Computed values

We ran HSE06 on r²SCAN geometries on an O atom (neighbours Ga at 1.85 Å (which has 3 O), Ga at 1.89 Å (4 O), In at 2.16 Å (5 O); 3.09 Å from the defect) at an O vacancy (charge +1; the missing O was bonded to 1 In, 1 Ga and 2 Zn; nearest metals Ga at 1.9 Å, Zn at 2.2 Å, Zn at 2.3 Å, In at 2.4 Å and Zn at 3.3 Å) in non-crystalline InGaZnO4 (remark: not checked against measurements; a learned potential made the glass; it may ionize in a larger cell; this form is never the stable one in HSE06) and found that its isotropic ¹⁷O hyperfine coupling is -66.0 MHz, its principal ¹⁷O hyperfine value (smallest in size) is -56.6 MHz, its principal ¹⁷O hyperfine value (middle in size) is -57.0 MHz and its principal ¹⁷O hyperfine value (largest in size) is -84.4 MHz.
We ran LAK on r²SCAN geometries on an O atom (neighbours Ga at 1.82 Å (which has 4 O), Ga at 1.89 Å (3 O), Zn at 2.22 Å (4 O), Zn at 2.35 Å (4 O); 3.77 Å from the defect) at an O vacancy holding one H (charge 0; as H on metal; the missing O was bonded to 2 Ga and 1 Zn; nearest metals Ga at 1.9 Å, Ga at 2.0 Å, Ga at 2.5 Å, Zn at 2.5 Å and Zn at 3.1 Å) in amorphous gallium-zinc oxide (1:5 Ga:Zn) (remark: not checked against measurements; a learned potential made the glass; this form is never the stable one in HSE06) and found that its isotropic ¹⁷O hyperfine coupling is -23.3 MHz, its principal ¹⁷O hyperfine value (smallest in size) is -11.0 MHz, its principal ¹⁷O hyperfine value (middle in size) is -11.3 MHz and its principal ¹⁷O hyperfine value (largest in size) is -47.6 MHz.
When an O atom (neighbours Ga at 1.81 Å (which has 3 O), In at 2.11 Å (5 O), In at 2.15 Å (6 O); 2.98 Å from the defect) at an O vacancy (charge +1; the missing O was bonded to 2 In and 2 Ga; nearest metals Ga at 1.8 Å, Ga at 2.2 Å, In at 2.5 Å, In at 2.6 Å and In at 3.6 Å) in amorphous indium-gallium oxide (3:1 In:Ga) is calculated with LAK on r²SCAN geometries (remark: not checked against measurements; a learned potential made the glass; it may ionize in a larger cell; this form is never the stable one in HSE06), the isotropic ¹⁷O hyperfine coupling is -64.5 MHz, the principal ¹⁷O hyperfine value (smallest in size) is -55.4 MHz, the principal ¹⁷O hyperfine value (middle in size) is -55.6 MHz and the principal ¹⁷O hyperfine value (largest in size) is -82.6 MHz.
When an O atom (neighbours Zn at 1.94 Å (which has 5 O), Zn at 1.99 Å (4 O), Ga at 2.11 Å (6 O), In at 2.15 Å (5 O); 2.35 Å from the defect) with the most spin in its sphere at interstitial H (charge 0; as H on metal; nearest metals Zn at 1.7 Å, Zn at 1.7 Å, Ga at 2.7 Å, Zn at 3.1 Å and In at 3.2 Å) in amorphous phase of In-Ga-Zn-O with 1:1:2 cation stoichiometry is calculated with DFT-r2SCAN (remark: a learned potential made the glass; the structure isn't a minimum in HSE06; this form is never the stable one in HSE06), the isotropic ¹⁷O hyperfine coupling is -44.0 MHz, the principal ¹⁷O hyperfine value (smallest in size) is -11.0 MHz, the principal ¹⁷O hyperfine value (middle in size) is -12.0 MHz and the principal ¹⁷O hyperfine value (largest in size) is -107 MHz.
When an O atom (neighbours Ga at 1.86 Å (which has 5 O), Zn at 1.89 Å (3 O), Zn at 1.99 Å (4 O), Zn at 2.40 Å (4 O); 2.38 Å from the defect) at an O vacancy holding two H (charge +1; as two H on metals; the missing O was bonded to 2 Ga and 2 Zn; nearest metals Ga at 2.0 Å, Zn at 2.0 Å, Zn at 2.3 Å, Ga at 2.4 Å and Ga at 3.3 Å) in amorphous gallium-zinc oxide (5:1 Ga:Zn) is calculated with LAK on r²SCAN geometries (remark: a learned potential made the glass; this form is never the stable one in HSE06), the isotropic ¹⁷O hyperfine coupling is -43.0 MHz, the principal ¹⁷O hyperfine value (smallest in size) is -10.0 MHz, the principal ¹⁷O hyperfine value (middle in size) is -11.0 MHz and the principal ¹⁷O hyperfine value (largest in size) is -107 MHz.
When an O atom (neighbours Ga at 1.92 Å (which has 5 O), Ga at 1.95 Å (3 O), In at 2.19 Å (5 O); 2.67 Å from the defect) at an O vacancy (charge +1; the missing O was bonded to 3 Ga; nearest metals Ga at 1.8 Å, Ga at 2.4 Å, Ga at 2.8 Å, Ga at 2.9 Å and Ga at 3.1 Å) in amorphous In-Ga-Zn oxide (In:Ga:Zn = 1:4:1) is calculated with DFT-r2SCAN (remark: not checked against measurements; a learned potential made the glass; this form is never the stable one in HSE06), the isotropic ¹⁷O hyperfine coupling is -57.7 MHz, the principal ¹⁷O hyperfine value (smallest in size) is -47.0 MHz, the principal ¹⁷O hyperfine value (middle in size) is -47.3 MHz and the principal ¹⁷O hyperfine value (largest in size) is -78.7 MHz.
When an O atom (neighbours Zn at 1.93 Å (which has 3 O), In at 2.06 Å (5 O), Zn at 2.08 Å (4 O); 2.64 Å from the defect) at an O vacancy (charge +1; the missing O was bonded to 3 In and 1 Zn; nearest metals Zn at 1.8 Å, In at 2.1 Å, In at 2.1 Å, In at 2.9 Å and In at 3.1 Å) in amorphous In-Zn oxide (In:Zn = 1:1) is calculated with HSE06 on r²SCAN geometries (remark: not checked against measurements; a learned potential made the glass; it may ionize in a larger cell; this form is never the stable one in HSE06), the isotropic ¹⁷O hyperfine coupling is -28.9 MHz, the principal ¹⁷O hyperfine value (smallest in size) is -15.1 MHz, the principal ¹⁷O hyperfine value (middle in size) is -15.5 MHz and the principal ¹⁷O hyperfine value (largest in size) is -55.9 MHz.
We ran DFT-r2SCAN on an O atom (neighbours Zn at 1.97 Å (which has 4 O), Zn at 2.05 Å (4 O), Zn at 2.07 Å (4 O), In at 2.18 Å (3 O); 2.74 Å from the defect) at an O vacancy holding one H (charge 0; as H on metal; the missing O was bonded to 1 In and 2 Zn; nearest metals In at 1.7 Å, Zn at 2.2 Å, Zn at 2.5 Å, Zn at 2.6 Å and Zn at 3.1 Å) in amorphous In-Zn oxide (In:Zn = 1:5) (remark: not checked against measurements; a learned potential made the glass; this form is never the stable one in HSE06) and found that its isotropic ¹⁷O hyperfine coupling is -28.3 MHz, its principal ¹⁷O hyperfine value (smallest in size) is -14.7 MHz, its principal ¹⁷O hyperfine value (middle in size) is -14.9 MHz and its principal ¹⁷O hyperfine value (largest in size) is -55.4 MHz.
We ran HSE06 on r²SCAN geometries on an O atom (neighbours Ga at 1.79 Å (which has 3 O), Ga at 1.83 Å (4 O), Zn at 2.10 Å (5 O); 3.11 Å from the defect) at an O vacancy (charge +1; the missing O was bonded to 1 Ga and 3 Zn; nearest metals Zn at 2.1 Å, Zn at 2.2 Å, Zn at 2.5 Å, Ga at 2.5 Å and Ga at 3.1 Å) in amorphous phase of In-Ga-Zn-O with 1:3:6 cation stoichiometry (remark: not checked against measurements; a learned potential made the glass; this form is never the stable one in HSE06) and found that its isotropic ¹⁷O hyperfine coupling is -45.3 MHz, its principal ¹⁷O hyperfine value (smallest in size) is -32.3 MHz, its principal ¹⁷O hyperfine value (middle in size) is -32.9 MHz and its principal ¹⁷O hyperfine value (largest in size) is -70.7 MHz.
We ran LAK on r²SCAN geometries on an O atom (neighbours Ga at 1.78 Å (which has 4 O), Ga at 1.78 Å (3 O); 3.3 Å from the defect) at an O vacancy (charge +1; the missing O was bonded to 4 Ga; nearest metals Ga at 1.7 Å, Ga at 2.1 Å, Ga at 2.2 Å, Ga at 2.3 Å and Ga at 3.3 Å) in non-crystalline Ga2O3 (remark: not checked against measurements; a learned potential made the glass; this form is never the stable one in HSE06) and found that its isotropic ¹⁷O hyperfine coupling is -30.3 MHz, its principal ¹⁷O hyperfine value (smallest in size) is -19.2 MHz, its principal ¹⁷O hyperfine value (middle in size) is -20.0 MHz and its principal ¹⁷O hyperfine value (largest in size) is -51.8 MHz.
When an O atom (neighbours Ga at 1.92 Å (which has 4 O), Ga at 1.94 Å (4 O), In at 2.34 Å (5 O), In at 2.38 Å (6 O); 3.14 Å from the defect) at an O vacancy holding two H (charge +1; as H2; the missing O was bonded to 1 In, 1 Ga and 1 Zn; nearest metals Ga at 2.0 Å, Zn at 2.0 Å, In at 2.9 Å, Ga at 3.1 Å and Ga at 3.2 Å) in amorphous phase of In-Ga-Zn-O with 1:2:1 cation stoichiometry is calculated with HSE06 on r²SCAN geometries (remark: not checked against measurements; a learned potential made the glass; this form is never the stable one in HSE06), the isotropic ¹⁷O hyperfine coupling is -31.2 MHz, the principal ¹⁷O hyperfine value (smallest in size) is -21.6 MHz, the principal ¹⁷O hyperfine value (middle in size) is -21.8 MHz and the principal ¹⁷O hyperfine value (largest in size) is -50.2 MHz.
We ran LAK on r²SCAN geometries on an O atom (neighbours Ga at 1.80 Å (which has 3 O), In at 2.11 Å (5 O), In at 2.11 Å (5 O); 3.14 Å from the defect) at an O vacancy (charge +1; the missing O was bonded to 3 In and 1 Ga; nearest metals Ga at 1.9 Å, In at 2.3 Å, In at 2.5 Å, In at 2.8 Å and In at 3.5 Å) in amorphous In-Ga-Zn oxide (In:Ga:Zn = 10:1:1) (remark: not checked against measurements; a learned potential made the glass; this form is never the stable one in HSE06) and found that its isotropic ¹⁷O hyperfine coupling is -42.9 MHz, its principal ¹⁷O hyperfine value (smallest in size) is -35.2 MHz, its principal ¹⁷O hyperfine value (middle in size) is -35.5 MHz and its principal ¹⁷O hyperfine value (largest in size) is -58.0 MHz.
When an O atom (neighbours Ga at 1.80 Å (which has 3 O), Zn at 1.94 Å (4 O), Zn at 2.01 Å (4 O); 1.85 Å from the defect) at an O vacancy (charge +1; the missing O was bonded to 2 Ga and 1 Zn; nearest metals Ga at 1.6 Å, Ga at 1.9 Å, Zn at 2.1 Å, Zn at 3.8 Å and Ga at 3.8 Å) in amorphous phase of In-Ga-Zn-O with 1:3:2 cation stoichiometry is calculated with LAK on r²SCAN geometries (remark: not checked against measurements; a learned potential made the glass; this form is never the stable one in HSE06), the isotropic ¹⁷O hyperfine coupling is -52.9 MHz, the principal ¹⁷O hyperfine value (smallest in size) is -40.0 MHz, the principal ¹⁷O hyperfine value (middle in size) is -40.6 MHz and the principal ¹⁷O hyperfine value (largest in size) is -78.1 MHz.